{"formula": "Mg6MnGa2", "sg": "P-62m", "case": "(10-10) surface, 6.9 Å film", "xc": "DFT-PBEsol", "remark": "not the ground state", "surface energy σ [J m-2]": 0.83}
{"formula": "intermetallic La₃Rh₂In₃", "sg": "P31m", "case": "cadmium substitutional on indium, 1 in 9", "xc": "DFT-PBEsol", "near-Fermi-level density of states (DOS, window half-width ≈ 0.4 eV) [states/eV per atom]": 0.731}
{"formula": "intermetallic Y₂PdGa₇", "sg": "C222", "xc": "r2SCAN+rVV10+SOC", "near-Fermi-level density of states (DOS, window half-width ≈ 0.4 eV) [states/eV per atom]": 0.285}
{"formula": "zinc aluminate spinel", "case": "selenium substitutional on zinc, 1 in 4", "xc": "vdW-DF-cx", "remark": "doubtful: it includes the strain energy of another functional's geometry", "substitution energy E_sub [eV]": 5.46}
{"formula": "TlGeI3", "sg": "Pnma", "case": "(010) surface, 6.5 Å film", "xc": "hybrid DFT (HSE06)", "average nearest-neighbor distance [Å]": 2.905, "film thickness (nucleus to nucleus) [Å]": 7.495, "minimum nearest-neighbour distance [Å]": 2.641}
{"formula": "CrAu8Ag2", "sg": "P-1", "case": "(100) surface, 9.8 Å film", "xc": "HISS", "remark": "not the ground state", "near-Fermi-level density of states (DOS, window half-width ≈ 0.2 eV) [states/eV per atom]": 0.270, "spin polarisation near the Fermi level [%]": -2.06, "maximum atom-resolved spin moment [μ_B]": 4.164}
{"formula": "intermetallic MnGa₄Al", "sg": "I4/mcm", "case": "neutral oxygen interstitial, 24-atom cell", "xc": "PBEsol+DMFT", "largest local d moment surviving at long times in the paramagnet [μ_B]": 1.278, "largest instantaneous d-electron local moment [μ_B]": 2.253}
{"formula": "PtSeTe", "sg": "P3m1", "case": "neutral antisite tellurium on the platinum sublattice (site 5 of 5), 45-atom cell", "xc": "optPBE-vdW", "near-Fermi-level density of states (DOS, window half-width ≈ 0.4 eV) [states/eV per atom]": 0.363}